{"compound": "orthorhombic CoRh2Se2", "space_group": "Ibam", "method": "r²SCAN", "ΔHf [eV per atom]": -0.20}
{"compound": "triclinic C21H34O4SSi", "space_group": "P1", "method": "r2SCAN+rVV10", "ΔHf [eV per atom]": -0.24}
{"compound": "monoclinic Zr2TiC2", "space_group": "C2/m", "method": "r²SCAN", "ΔHf [eV per atom]": -0.83}
{"compound": "tetragonal Sr2Ag4InAl3", "space_group": "P-4m2", "method": "r²SCAN", "ΔHf [eV per atom]": -0.27}
{"compound": "triclinic C26H24Cl6N2O2Pt", "space_group": "P-1", "method": "r2SCAN+rVV10", "ΔHf [eV per atom]": -0.24}
{"compound": "La2Pt12Ga7", "space_group": "P-6", "method": "r²SCAN", "ΔHf [eV per atom]": -0.83}
{"compound": "monoclinic Ca2La3YTe6", "space_group": "C2/m", "method": "r2SCAN+rVV10", "ΔHf [eV per atom]": -1.79}
{"compound": "LiCeSn2", "space_group": "Cmcm", "method": "r²SCAN", "ΔHf [eV per atom]": -0.64}
{"compound": "monoclinic LaCu2F8", "space_group": "C2", "method": "r²SCAN", "ΔHf [eV per atom]": -2.67}
{"compound": "Ag4BrCl2F", "space_group": "Pmn21", "method": "r2SCAN+rVV10", "ΔHf [eV per atom]": -0.68}
{"compound": "tetragonal SrAu2ZnSi", "space_group": "I-4m2", "method": "r²SCAN", "ΔHf [eV per atom]": -0.52}
{"compound": "La2Ir3PtP4", "space_group": "P-4m2", "method": "r²SCAN", "ΔHf [eV per atom]": -1.12}
{"compound": "BaAg", "space_group": "Pm-3m", "method": "r²SCAN", "ΔHf [eV per atom]": -0.23}
{"compound": "tetragonal Ti4ZnGa5", "space_group": "P4/m", "method": "r²SCAN", "ΔHf [eV per atom]": -0.47}
{"compound": "RbLuP2O7", "space_group": "P21/c", "method": "r²SCAN", "ΔHf [eV per atom]": -2.90}
{"compound": "CsNiInCl6", "space_group": "P312", "method": "r2SCAN+U+rVV10", "ΔHf [eV per atom]": -1.48}
{"compound": "rhombohedral CoGaO3", "space_group": "R-3", "method": "r2SCAN+U", "ΔHf [eV per atom]": -1.65}
{"compound": "triclinic C16H10ClNO2", "space_group": "P-1", "method": "r2SCAN+rVV10", "ΔHf [eV per atom]": -0.10}
{"compound": "C16H18N4O4", "space_group": "P-1", "method": "r2SCAN+rVV10", "ΔHf [eV per atom]": -0.22}
{"compound": "PtGeAs", "space_group": "P21/c", "method": "r²SCAN", "ΔHf [eV per atom]": -0.47}
{"compound": "cubic Pu(BH4)3", "space_group": "Fm-3c", "method": "r²SCAN", "ΔHf [eV per atom]": -0.29}
{"compound": "rhombohedral Li3Tl3CdI8", "space_group": "R-3m", "method": "r2SCAN+rVV10", "ΔHf [eV per atom]": -0.95}
{"compound": "Ba4PtAg", "space_group": "C2/c", "method": "r2SCAN+rVV10", "ΔHf [eV per atom]": -0.37}
{"compound": "CuMnIn4Se8", "space_group": "R3m", "method": "r2SCAN+rVV10", "ΔHf [eV per atom]": -0.64}
{"compound": "MnTi(PO4)2", "space_group": "R3", "method": "r2SCAN+U", "ΔHf [eV per atom]": -2.69}
{"compound": "monoclinic Ba5In", "space_group": "C2/m", "method": "r²SCAN", "ΔHf [eV per atom]": -0.21}
{"compound": "tetragonal Ce2Ni2In", "space_group": "P4/mbm", "method": "r²SCAN", "ΔHf [eV per atom]": -0.45}
{"compound": "monoclinic La3Pd4Cu2", "space_group": "C2/m", "method": "r²SCAN", "ΔHf [eV per atom]": -0.65}
{"compound": "monoclinic KHg5Cl11", "space_group": "C2/m", "method": "r2SCAN+rVV10", "ΔHf [eV per atom]": -1.03}
{"compound": "hexagonal FeNi6Pt", "space_group": "P-6m2", "method": "r²SCAN", "ΔHf [eV per atom]": -0.06}
{"compound": "tetragonal Ti4ZnAl3", "space_group": "P4/mmm", "method": "r²SCAN", "ΔHf [eV per atom]": -0.40}
{"compound": "monoclinic Ag2Hg2Te3O12", "space_group": "P21/c", "method": "r²SCAN", "ΔHf [eV per atom]": -0.78}